## InSc$_6$N$_7$ (R$\bar{3}$, no. 148)
EV93 results
hole mass (harmonic mean over directions): 0.459 m_e

## NbAgNa$_2$O$_4$ (I$\bar{4}$2m, no. 121)
LDA results
hole mass (harmonic mean over directions): 2.117 m_e

## PbSnSSe (C2/m)
vdW-DF2 results
remark: doubtful
hole mass (harmonic mean over directions): 0.140 m_e

## In5P4Sb (Cm)
HSEsol results
remark: doubtful
hole mass (harmonic mean over directions): 0.155 m_e

## ZnSc$_2$SiO$_6$ (R3, no. 146)
r2SCAN results
hole mass (harmonic mean over directions): 1.346 m_e

## VRhBa$_2$O$_6$ (Fm$\bar{3}$m, no. 225)
TASK results
remark: doubtful
hole mass (harmonic mean over directions): 2.328 m_e

## SrBaSbI (R3m, no. 160)
LDA results
hole mass (harmonic mean over directions): 0.477 m_e

## Au$_2$Cs$_3$Cl$_2$Br$_3$ (I4/mmm, no. 139)
HSE06 results
hole mass (harmonic mean over directions): 1.800 m_e

## In2Al3As5 (Imm2)
PBEsol results
hole mass (harmonic mean over directions): 0.151 m_e
shear modulus (Hill average): 33.87 GPa
Young's modulus (Hill average): 86.61 GPa
Poisson's ratio (Hill average): 0.279
Vickers hardness (empirical estimate): 5.114 GPa

## NaSnH (P21/m)
TASK results
hole mass (harmonic mean over directions): 0.242 m_e

## PdRb$_2$AsP (P2$_1$/m, no. 11)
PBEsol results
remark: doubtful
hole mass (harmonic mean over directions): 0.601 m_e

## PbSnSi$_2$O$_8$ (P2/m, no. 10)
SOGGA results
hole mass (harmonic mean over directions): 1.467 m_e

## Be2Zn3CdTe6 (P1)
PBEsol results
hole mass (harmonic mean over directions): 0.240 m_e
shear modulus (Hill average): 26.00 GPa
Young's modulus (Hill average): 66.74 GPa
highest zone-centre vibration of the computed cell: 454.0 cm⁻¹
energy of mixing from BeCd2Te3 and BeZn2Te3 in the Cc structure: 4.860 meV/atom
Poisson's ratio (Hill average): 0.284

## NaGaI4 (I-4)
r2SCAN results
remark: doubtful
hole mass (harmonic mean over directions): 1.186 m_e

## Sr2BiInS5 (Cmc21)
PBEsol results
hole mass (harmonic mean over directions): 0.667 m_e
shear modulus (Hill average): 24.81 GPa
Young's modulus (Hill average): 63.38 GPa
highest zone-centre vibration of the computed cell: 350.3 cm⁻¹
Poisson's ratio (Hill average): 0.277
longitudinal speed of sound in a polycrystal: 4.015 km/s

## ZnRbI$_3$ (Cmc2$_1$, no. 36)
r2SCAN results
remark: doubtful
hole mass (harmonic mean over directions): 1.566 m_e

## CdCaO$_2$ (Pnma, no. 62)
SCAN+rVV10 results
hole mass (harmonic mean over directions): 1.420 m_e

## TaYO$_4$ (Cmc2$_1$, no. 36)
r2SCAN results
hole mass (harmonic mean over directions): 2.125 m_e

## SrGe$_4$O$_9$ (C2, no. 5)
HISS results
remark: doubtful
hole mass (harmonic mean over directions): 1.634 m_e

## NbAgRb$_2$O$_4$ (I$\bar{4}$2m, no. 121)
r2SCAN results
hole mass (harmonic mean over directions): 2.057 m_e
elastic constant C11: 44.73 GPa
elastic constant C12: 41.02 GPa
elastic constant C13: 35.98 GPa
elastic constant C33: 94.69 GPa

## CaSr$_3$BaO$_5$ (Cm, no. 8)
HSE06 results
remark: doubtful
hole mass (harmonic mean over directions): 0.866 m_e

## La$_3$SrBa$_2$N$_3$O$_3$ (Cm, no. 8)
PBEsol results
remark: doubtful: it relaxed to a cell whose proportions differ from the given one's by over 8%
hole mass (harmonic mean over directions): 1.034 m_e
shear modulus (Hill average): 19.87 GPa
Young's modulus (Hill average): 55.76 GPa
highest zone-centre vibration of the computed cell: 448.8 cm⁻¹
energy of mixing from BaLaNO and SrLaNO in the R3m structure: 2.621 meV/atom
Poisson's ratio (Hill average): 0.403

## MgPb4Te2S2Se (C2/m)
r2SCAN results
hole mass (harmonic mean over directions): 0.191 m_e
highest zone-centre vibration of the computed cell: 235.4 cm⁻¹

## InYN$_2$ (I4$_1$/amd, no. 141)
LDA results
hole mass (harmonic mean over directions): 0.607 m_e